Calculated properties

hcp Mn, (0001) slab, 16.1 Å slab; PBE (remark: doubtful); work function 4.94 eV; vs experiment: Mn (I-43m): work function = 4.14 eV (contact potential)
WGe2 (space group I4/mmm), (0 0 1) slab, 12.3 Å slab; PBEsol; work function 4.51 eV